We ran PBEsol ΔSCF on r²SCAN geometries on a nearest-neighbor N<sub>O</sub>–P<sub>Si</sub> pair in α-quartz silicon dioxide (charge 0, atom: N with 1 P at 1.52 Å and 1 Si at 1.65 Å, part of the defect) (remark: such values missed their lab check) and found that its ΔE<sub>B</sub>(N 1s) relative to N_O (q = -1) is 2.43 eV.
When P<sub>Si</sub> in beta-silicon nitride (charge -1, atom: N with 2 Si at 1.74 Å and 1 P at 1.77 Å, 1.7 Å from the defect) is calculated with r²SCAN ΔSCF (remark: such values missed their lab check), the nitrogen 1s core-electron binding energy minus its value at the same site in the defect-free lattice is -0.52 eV, the ΔE<sub>B</sub>(N 1s) relative to the perfect-crystal N site average is -0.42 eV, the N 1s BE shift due to initial-state effects, relative to the same lattice site in the pristine bulk is -0.22 eV and the final-state contribution to the N 1s core-level shift relative to the same site in the perfect crystal is -0.30 eV.
We ran PBEsol ΔSCF on r²SCAN+rVV10 geometries on an N atom (bonded to H and 2 C) of intact adsorbed imidazole on HfO<sub>2</sub>(-111) (monoclinic, hydroxylated, 2.3 terminal OH nm⁻² + 2.3 bridging OH nm⁻²) (adsorption density 0.76 nm⁻²) (remark: not checked against measurements) and found that its core-level N 1s binding-energy shift (relative to N bonded to H and 2 C in gaseous imidazole) is 0.27 eV.